First-principles data

- oxygen vacancy with incorporated sulfur near the interface between amorphous HfO2 and the amorphous SiO2 beneath it, distance from interface 1 into the amorphous HfO2: 0.3 Å: HSE06 (remark: one site in one model; includes a wider rearrangement of the stack; this method missed its lab check) (+2/0) charge transition level above the VBM of amorphous HfO2 1.63 eV
- interstitial O near the interface of amorphous HfO2 on amorphous Al2O3, 0.3 Å into the amorphous Al2O3 from interface 2, bonded to 2 Al + 1 Hf at charge 0, bonded to 2 Al + 1 Hf at charge -2: HISS (remark: one site in one model; includes a wider rearrangement of the stack; the defect moves or rebonds away from this site; not converged with the cell's size; the same calculation in HSE06 missed its lab check) (0/-2) charge transition level above the VBM of amorphous HfO2 2.46 eV